Calculated properties

DFT-HSE06 run on tetragonal ZnAl₂Se₄ (101) surface (I4̄2m), 4.9 Å thick layer finished: mean NN distance = 2.393 Å, film thickness measured between the outermost atomic centers = 3.479 Å, closest atom–atom distance = 2.345 Å
DFT-r2SCAN run on ScTiNi (Pnma), (001) surface, 11.0 Å film finished: mean NN distance = 2.393 Å, film thickness measured between the outermost atomic centers = 9.947 Å, closest atom–atom distance = 2.284 Å
DFT-r2SCAN run on tetragonal LaZnRhGe₂ (100) surface (I4̄m2), 6.2 Å thick layer finished: mean NN distance = 2.587 Å, film thickness measured between the outermost atomic centers = 4.750 Å, closest atom–atom distance = 2.415 Å
DFT-r2SCAN run on monoclinic TiPd (010) surface (P2₁/m), 13.6 Å thick layer finished: mean NN distance = 2.651 Å, film thickness measured between the outermost atomic centers = 11.29 Å, closest atom–atom distance = 2.602 Å
DFT-PBEsol run on TiPt₄, thin (001)-oriented layer, approximately 14 Å thick, indexed in the ordered unit cell, with Ni on the outermost Pt sites finished: mean NN distance = 2.566 Å, out-of-plane distance between the outermost atoms = 11.94 Å, separation between a replacement atom and the closest atom in the rest of the thin film = 2.441 Å
DFT-r2SCAN run on Nb₂CuC MAX phase (112̄0) surface, 4.7 Å thick layer finished: mean NN distance = 2.164 Å, film thickness measured between the outermost atomic centers = 3.026 Å, closest atom–atom distance = 2.045 Å
DFT-r2SCAN run on orthorhombic Ti₂C (100) surface (Pnma), 19.8 Å thick layer finished: mean NN distance = 2.099 Å, film thickness measured between the outermost atomic centers = 19.16 Å, closest atom–atom distance = 2.029 Å
DFT-PBEsol run on Ag₂In, thin (001)-oriented layer, ~12 Å thick ({0001} of the parent hexagonal lattice), outermost In replaced by Sn finished: mean NN distance = 2.908 Å, out-of-plane distance between the outermost atoms = 9.937 Å, separation between a replacement atom and the closest atom in the rest of the thin film = 2.951 Å
DFT-PBEsol run on InGa3, (100) film, about 8 Å thick ({110} on the underlying tetragonal axes), with Sn for the outermost Ga finished: mean NN distance = 2.922 Å, out-of-plane distance between the outermost atoms = 6.793 Å, separation between a replacement atom and the closest atom in the rest of the thin film = 3.086 Å
DFT-r2SCAN run on Ti6AuGa5 (Immm), (001) surface, 5.9 Å film finished: mean NN distance = 2.742 Å, film thickness measured between the outermost atomic centers = 4.144 Å, closest atom–atom distance = 2.728 Å
DFT-PBEsol run on MnAl6Si2 (P-62m), (10-10) surface, 11.8 Å film finished: mean NN distance = 2.492 Å, film thickness measured between the outermost atomic centers = 9.923 Å, closest atom–atom distance = 2.414 Å
r²SCAN+D3(BJ) run on monoclinic Zr₂VS₄Te₂ (Cm), 2D form, 1 layer thick finished: mean NN distance = 2.553 Å, out-of-plane distance between the outermost atoms = 3.945 Å, a = 3.576 Å, unit-cell parameter b = 19.24 Å